RPBE//rev-vdW-DF2 predicts that adsorbed AlCl3 on Al-terminated Al3Ta(110) carrying 8.6 pre-adsorbed F per nm² (supercell area of 1.4 nm²) (remark: the same calculation in rev-vdW-DF2 missed its lab check on clean surfaces; the surface itself rearranges; it binds differently on the clean surface) has a change in adsorption energy from the clean surface (positive if weaker) of 1.01 eV.
r²SCAN on r²SCAN+rVV10 geometries predicts that a C atom (in C2H7NSi; bonded to 3 H and N; one of 2 alike) of reacted SiH3(NMe2) (split into C2H7NSi (on Ir and O), H (on Ir) and OH (with O from the slab, with no bond to the surface)) on p(2×2)-O/Ir(111) (0.25 ML, fcc hollow) (0.98 nm⁻² coverage) (remark: other products may be lower) has a Bader charge of C (ground state) of 0.24 e, a Bader charge of C (with the core hole, counting its charge) of -0.81 e and an adsorbate's gain of Bader electrons with the core hole (which overstates the charge transfer) of 0.46.